DFT results

Within vdW-DF2, Sr$_4$Ni$_3$As [Pmm2] (on the lattice of Sr4Ni3P) is found to have a density of states within about 0.2 eV of the Fermi level of 0.598 states/eV per atom.
Within r2SCAN, FeCo2Ir2ZnGa2 [P4mm] is found to have a density of states within about 0.2 eV of the Fermi level of 0.362 states/eV per atom, a spin polarisation near the Fermi level of -23.23 % and a largest spin moment on one atom of 3.119 μB.
V2ReAl [P42/mmc] was studied in LAK, where its density of states within about 0.2 eV of the Fermi level equals 0.434 states/eV per atom.
Within PBEsol, Ti$_6$Ga$_2$C [Fm$\bar{3}$m] is found to have a density of states within about 0.2 eV of the Fermi level of 1.226 states/eV per atom, a spin polarisation near the Fermi level of -24.94 % and a largest spin moment on one atom of 0.183 μB.
TiZrS$_2$Se$_2$ [P$\bar{3}$m1] was studied in SCAN+rVV10, where its density of states within about 0.2 eV of the Fermi level equals 0.203 states/eV per atom.
Ni$_2$AuAgPb$_4$ [P2/m] was studied in PBEsol (remark: doubtful), where its density of states within about 0.2 eV of the Fermi level equals 0.583 states/eV per atom.
LaNd$_2$SnO [P4/mmm] (-2% biaxial strain in the (001) plane) was studied in PBEsol+SOC (remark: doubtful: the cells may be in different spin or electronic states, so their differences needn't come from the stated change), where its density of states within about 0.2 eV of the Fermi level equals 2.464 states/eV per atom, its largest spin moment on one atom equals 3.209 μB and its largest orbital moment on one atom, in size equals 1.930 μB.
V$_3$Al [P4/mmm] was studied in WC, where its density of states within about 0.2 eV of the Fermi level equals 0.765 states/eV per atom and its mean Fermi velocity equals 2.695 10⁵ m/s.
Zr3GeN [Cmcm] was studied in r2SCAN+D3(BJ), where its density of states within about 0.2 eV of the Fermi level equals 0.426 states/eV per atom.
InAu2Sb [P4/mmm] (-0.5% uniaxial strain along [100]) was studied in MN15-L, where its density of states within about 0.2 eV of the Fermi level equals 0.411 states/eV per atom and its mean Fermi velocity equals 10.49 10⁵ m/s.
Sc2O [P-3m1] was studied in BLYP, where its density of states within about 0.2 eV of the Fermi level equals 1.091 states/eV per atom and its mean Fermi velocity equals 2.286 10⁵ m/s.
Within SCAN+rVV10, UPtAs$_2$ [P4/nmm] is found to have a density of states within about 0.2 eV of the Fermi level of 1.814 states/eV per atom, a spin polarisation near the Fermi level of 79.07 % and a largest spin moment on one atom of 1.600 μB.
In4AlNSb4 [R3m] was studied in SCAN+rVV10, where its density of states within about 0.2 eV of the Fermi level equals 0.143 states/eV per atom.
Within PBEsol, ScPt$_2$Ga$_7$ [I4/mmm] (+2.4% biaxial strain in the (110) plane) is found to have a density of states within about 0.2 eV of the Fermi level of 0.276 states/eV per atom and a mean in-plane stress, positive in tension of 3.479 GPa.
Within rev-vdW-DF2, TaPtSe$_4$ [P$\bar{3}$m1] is found to have a density of states within about 0.2 eV of the Fermi level of 0.392 states/eV per atom.
Within PBEsol, WAs$_2$ [C2/m] (-1.2% biaxial strain in the (100) plane) is found to have a density of states within about 0.2 eV of the Fermi level of 0.398 states/eV per atom, an energy relative to the unstrained cell of 4.646 meV/atom and a mean in-plane stress, positive in tension of -3.715 GPa.